First-principles data

Zr4RhC2 (zirconium rhodium carbide) (space group Cmcm) by r²SCAN => formation energy -0.82 eV/atom
CaNiPdP2 (space group I-4m2) by r²SCAN => mean Bader basin volume (Ca) 12.4 Å³, mean Bader basin volume (Ni) 12.7 Å³, mean Bader basin volume (Pd) 17.0 Å³, mean Bader basin volume (P) 17.5 Å³